monoclinic Zn2BiSb3 [P21/c, no. 14]
functional: r2SCAN's bands fitted to HSE06's (with spin-orbit coupling)
band gap used in the calculation (HSE06 with spin-orbit coupling): 0.44 eV

monoclinic Cd2ZnAsI3 [Pm, no. 6]
functional: r2SCAN's bands fitted to HSE06's (with spin-orbit coupling)
band gap used in the calculation (HSE06 with spin-orbit coupling): 1.82 eV

Sr7Sn2Bi2 [R-3m], temperature: 900, bands: hse06, carriers: holes, doping: 19
functional: r2SCAN's bands fitted to HSE06's (with spin-orbit coupling)
band gap used in the calculation (HSE06 with spin-orbit coupling): 1.04 eV

rhombohedral BaThP2 [R-3m, no. 166], temperature: 600, bands: hse06, carriers: electrons, doping: 19
functional: r2SCAN's bands fitted to HSE06's (with spin-orbit coupling)
band gap used in the calculation (HSE06 with spin-orbit coupling): 0.73 eV

tetragonal BaLa2ZnTe5 [I4/mcm, no. 140], temperature: 900, bands: hse06, carriers: electrons, doping: 19
functional: r2SCAN's bands fitted to HSE06's (with spin-orbit coupling)
band gap used in the calculation (HSE06 with spin-orbit coupling): 0.77 eV

orthorhombic KBaBi [Pnma, no. 62], temperature: 600, bands: hse06, carriers: electrons, doping: 19
functional: r2SCAN's bands fitted to HSE06's (with spin-orbit coupling)
band gap used in the calculation (HSE06 with spin-orbit coupling): 0.63 eV

Mg2ZnSbAs [P3m1], temperature: 300, bands: hse06, carriers: electrons, doping: 19
functional: r2SCAN's bands fitted to HSE06's (with spin-orbit coupling)
band gap used in the calculation (HSE06 with spin-orbit coupling): 0.16 eV

tetragonal ordered Hg0.5Zn0.5Te [P-4m2, no. 115]
functional: r2SCAN's bands fitted to HSE06's (with spin-orbit coupling)
band gap used in the calculation (HSE06 with spin-orbit coupling): 0.60 eV

monoclinic BaLaThCuAu2Bi4 [Cc, no. 9], temperature: 300, bands: hse06, carriers: holes, doping: 19
functional: r2SCAN's bands fitted to HSE06's (with spin-orbit coupling)
band gap used in the calculation (HSE06 with spin-orbit coupling): 0.17 eV

tetragonal BaPd2O3 [I41/amd, no. 141], temperature: 900, bands: hse06, carriers: electrons, doping: 19
functional: r2SCAN's bands fitted to HSE06's (with spin-orbit coupling)
band gap used in the calculation (HSE06 with spin-orbit coupling): 2.75 eV

trigonal ordered GeSiI0.5Br0.5 [P3m1, no. 156], temperature: 300, bands: hse06, carriers: electrons, doping: 19
functional: r2SCAN's bands fitted to HSE06's (with spin-orbit coupling)
band gap used in the calculation (HSE06 with spin-orbit coupling): 1.05 eV

tetragonal AuAlTe2 [I-42d, no. 122], temperature: 600, bands: hse06, carriers: holes, doping: 19
functional: r2SCAN's bands fitted to HSE06's (with spin-orbit coupling)
band gap used in the calculation (HSE06 with spin-orbit coupling): 1.00 eV

monoclinic ordered CdSe1.5S0.5 [P21, no. 4], temperature: 600, bands: hse06, carriers: holes, doping: 19
functional: r2SCAN's bands fitted to HSE06's (with spin-orbit coupling)
band gap used in the calculation (HSE06 with spin-orbit coupling): 1.58 eV

tetragonal Ga2Se5 [I4/m, no. 87], temperature: 900, bands: hse06, carriers: holes, doping: 19
functional: r2SCAN's bands fitted to HSE06's (with spin-orbit coupling)
band gap used in the calculation (HSE06 with spin-orbit coupling): 2.33 eV

niobium iron antimonide half-Heusler, temperature: 300, bands: hse06, carriers: electrons, doping: 19
functional: r2SCAN's bands fitted to HSE06's (with spin-orbit coupling)
band gap used in the calculation (HSE06 with spin-orbit coupling): 1.25 eV

cubic ordered Mg0.25Hg0.75Te [P-43m, no. 215], temperature: 600, bands: hse06, carriers: holes, doping: 19
functional: r2SCAN's bands fitted to HSE06's (with spin-orbit coupling)
band gap used in the calculation (HSE06 with spin-orbit coupling): 0.48 eV

tetragonal CuAu2TaTe4 [P-42m, no. 111], temperature: 600, bands: hse06, carriers: holes, doping: 19
functional: r2SCAN's bands fitted to HSE06's (with spin-orbit coupling)
band gap used in the calculation (HSE06 with spin-orbit coupling): 1.47 eV

monoclinic Mo3Te2Se4 [C2/c, no. 15], temperature: 900, bands: hse06, carriers: electrons, doping: 19
functional: r2SCAN's bands fitted to HSE06's (with spin-orbit coupling)
band gap used in the calculation (HSE06 with spin-orbit coupling): 1.30 eV

Ag2InAlTe4 [I-4]
functional: r2SCAN's bands fitted to HSE06's (with spin-orbit coupling)
band gap used in the calculation (HSE06 with spin-orbit coupling): 1.32 eV

rhombohedral BaSnGeSbAs [R3m, no. 160]
functional: r2SCAN's bands fitted to HSE06's (with spin-orbit coupling)
band gap used in the calculation (HSE06 with spin-orbit coupling): 0.06 eV

InGaAl2Sb4 [I-4], temperature: 900, bands: hse06, carriers: electrons, doping: 19
functional: r2SCAN's bands fitted to HSE06's (with spin-orbit coupling)
band gap used in the calculation (HSE06 with spin-orbit coupling): 1.10 eV

trigonal CsAg3S2 [P-3m1, no. 164], temperature: 900, bands: hse06, carriers: holes, doping: 19
functional: r2SCAN's bands fitted to HSE06's (with spin-orbit coupling)
band gap used in the calculation (HSE06 with spin-orbit coupling): 2.99 eV

tetragonal MgGa2GeSb4 [I-42m, no. 121], temperature: 600, bands: hse06, carriers: electrons, doping: 19
functional: r2SCAN's bands fitted to HSE06's (with spin-orbit coupling)
band gap used in the calculation (HSE06 with spin-orbit coupling): 0.60 eV

cubic Y3Au3Sb4 [I-43d, no. 220], temperature: 600, bands: hse06, carriers: holes, doping: 19
functional: r2SCAN's bands fitted to HSE06's (with spin-orbit coupling)
band gap used in the calculation (HSE06 with spin-orbit coupling): 0.87 eV